{"formula": "SrCu2GeP", "sg": "I4mm", "xc": "r2SCAN", "Sr-site V_zz [×10²¹ V/m²]": 0.17, "EFG asymmetry parameter η at the Sr site": 0.00, "magnitude of C_Q(Sr) [MHz]": 1.27, "position of the highest-frequency peak in the strontium NQR spectrum [MHz]": 0.211, "Cu-site V_zz [×10²¹ V/m²]": 0.97, "EFG asymmetry parameter η at the Cu site": 0.42}
{"formula": "intermetallic Sr3RhAg", "sg": "P2_1/c", "xc": "r2SCAN", "Rh-site V_zz [×10²¹ V/m²]": -1.84, "EFG asymmetry parameter η at the Rh site": 0.96, "Ag-site V_zz [×10²¹ V/m²]": -5.58, "EFG asymmetry parameter η at the Ag site": 0.49}
{"formula": "EuCdBi2", "sg": "I4/mmm", "xc": "r2SCAN+rVV10", "Eu-site V_zz [×10²¹ V/m²]": 2.74, "EFG asymmetry parameter η at the Eu site": 0.00, "magnitude of C_Q(Eu) [MHz]": 59.8, "position of the highest-frequency peak in the europium NQR spectrum [MHz]": 17.9, "Cd-site V_zz [×10²¹ V/m²]": -2.47, "EFG asymmetry parameter η at the Cd site": 0.00}
{"formula": "C10H20CuN2O6", "sg": "P2_1/c", "xc": "r2SCAN+rVV10", "N-site V_zz [×10²¹ V/m²]": -5.84, "EFG asymmetry parameter η at the N site": 0.47, "magnitude of C_Q(N) [MHz]": 2.89, "position of the highest-frequency peak in the nitrogen NQR spectrum [MHz]": 2.51, "Cu-site V_zz [×10²¹ V/m²]": -12.5, "EFG asymmetry parameter η at the Cu site": 0.27}
{"formula": "cerium europium silver telluride (CeEuAgTe3)", "sg": "Cmcm", "xc": "r2SCAN+rVV10", "Ag-site V_zz [×10²¹ V/m²]": 2.12, "EFG asymmetry parameter η at the Ag site": 0.53, "Eu-site V_zz [×10²¹ V/m²]": -6.17, "EFG asymmetry parameter η at the Eu site": 0.05, "magnitude of C_Q(Eu) [MHz]": 135, "position of the highest-frequency peak in the europium NQR spectrum [MHz]": 40.4}
{"formula": "CsAgLaBr6", "sg": "C2", "xc": "r2SCAN+rVV10", "La-site V_zz [×10²¹ V/m²]": -10.6, "EFG asymmetry parameter η at the La site": 0.47, "magnitude of C_Q(La) [MHz]": 52.9, "position of the highest-frequency peak in the lanthanum NQR spectrum [MHz]": 11.1}
{"formula": "cobalt vanadium sulfide (CoV3S8)", "sg": "P6_3mc", "xc": "r2SCAN", "Co-site V_zz [×10²¹ V/m²]": 0.03, "V-site V_zz [×10²¹ V/m²]": -1.49, "EFG asymmetry parameter η at the V site": 0.41, "magnitude of C_Q(V) [MHz]": 1.87, "position of the highest-frequency peak in the vanadium NQR spectrum [MHz]": 0.394}
{"formula": "silver lead bismuth selenide (AgPbBiSe3)", "sg": "P2_1/m", "xc": "r2SCAN+rVV10", "Ag-site V_zz [×10²¹ V/m²]": -1.54, "EFG asymmetry parameter η at the Ag site": 0.32, "Pb-site V_zz [×10²¹ V/m²]": 14.0, "EFG asymmetry parameter η at the Pb site": 0.27, "Bi-site V_zz [×10²¹ V/m²]": -3.77, "EFG asymmetry parameter η at the Bi site": 0.43}